Sc5AgS8 (F-43m) by DFT (LDA) => cell volume per atom 21 A^3/atom
rhombohedral Ti2NSb (#160) by r2SCAN+SOC => cell volume per atom 14 A^3/atom
orthorhombic SbO2At (#63), +2% biaxial strain in the (001) plane by r2SCAN+D3(BJ) => cell volume per atom 21 A^3/atom
monoclinic ScGaGe2O7 (#5) by DFT-PBEsol => cell volume per atom 12 A^3/atom